RhCl(CO)2(a) → RhCl(CO)(a) + CO(a) on aluminum-precovered rhodium (211) at 5.6 Al nm⁻², A = 1.07 nm² by harmonic transition-state theory on optB88-vdW//rev-vdW-DF2 (remark: the same calculation in rev-vdW-DF2 missed its lab check on clean surfaces' barriers; a ligand is bound by another atom than usual; an adsorbed state may be short-lived; it may split as it lands; may be too fast, as any rise to the separated fragments isn't counted) → log10 of the forward rate constant in s⁻¹ (200 °C) 12.3, log10 of the forward rate constant in s⁻¹ (300 °C) 12.3, log10 of the forward rate constant in s⁻¹ (400 °C) 12.4
Si(100)-(2×1) with the dangling bond of each dimer atom saturated by H, band of the rock of CH3 bonded to Si (mixed with the antisymmetric Si-C stretch of CH3 bonded to Si; the 3rd highest in wavenumber of 3 such; 2 modes per cell) at the reacting site after the step Si-H* + SiMe3Cl → Si-SiMe3* + HCl, simulation cell of 1.2 nm² by rev-vdW-DF2 (remark: the product may have lower forms) → harmonic wavenumber (intensity-weighted mean) 675 cm-1
Zn_4/β-Si3N4(0001) (bare surface), no chemical reaction with the support by rev-vdW-DF2 (remark: the same calculation in r2SCAN+rVV10 missed its lab check; the surface is metastable, as it has a lower form) → energy of the heaped or upright form less the flat-lying form 0.18 eV
hexagonal niobium diboride (P6/mmm, No. 191), silver diffusing interstitially by DFT (r2SCAN) → Bader charge of Ag (at the transition state) -0.30 e, magnetic moment of Ag (at the transition state) 0 μB, relaxation volume (at the transition state) 27.1 Å³, shortest Ag-B distance (at the transition state) 2.04 Å, shortest Ag-Nb distance (at the transition state) 2.27 Å
an intermediate of the gas-phase silylation Ir(cod)Cp + SiH4 → Ir(SiH3)(cod) + CpH, singlet, whose only reacting bonds are the old Ir-C and the new Ir-Si; cod: 1,5-cyclooctadiene by PBE0-D3(BJ)//ωB97X-D3(BJ) (remark: not checked against measurements) → enthalpy at 298 K relative to the separated reactants 38.9 kJ/mol
amorphous In-Ga-Zn-O (In:Ga:Zn = 1:3:6), metal atom (of those within 4 Å) whose 1s level changes most at an O vacancy (charge +2) by HSE06 on r2SCAN geometries (remark: such values missed their lab check, which had only other elements; a learned potential made the glass; most sites include a lasting rearrangement of the glass) → size of the quadrupole coupling C_Q of ¹¹⁵In (mean over 6 sites where that is In) 261 MHz, size of the quadrupole coupling C_Q of ¹¹⁵In (lowest of 6 sites where that is In) 134 MHz, size of the quadrupole coupling C_Q of ¹¹⁵In (highest of 6 sites where that is In) 330 MHz, scatter (1σ) of the size of the quadrupole coupling C_Q of ¹¹⁵In (over 6 sites where that is In) 69 MHz
vacancy-compensated Zn-doped Pca2₁ ZrO2, Zn on 3.12% of cation sites and vacancies on 1.56% of O sites, (111) film, 0% biaxial strain, Zr31ZnO63 SQS cell, homogeneous polarization switching with polar and spacer layers interchanged by r2SCAN+rVV10 (remark: not checked against measurements) → switching barrier 40.3 meV per formula unit, energy of the reversed state relative to the start, with the dopants left in place 18.8 meV per formula unit, spontaneous polarization (half the charge switched along c) 49.8 μC/cm², spontaneous polarization (normal to the film) 29.1 μC/cm²
bare MgO (100) substrate, C atom (bonded to 2 F and C, and to O of the surface) of intact adsorbed hexafluorobutadiene, surface coverage 0.71 nm⁻² by r2SCAN+rVV10 (remark: at best metastable, as a reacted form is lower) → shortest bond length C-F 1.41 Å, longest bond length C-F 1.44 Å, bond length C-C 1.46 Å, bond length C-O (to the surface) 1.35 Å, height above the adsorbate-free surface's top heavy atom 1.6 Å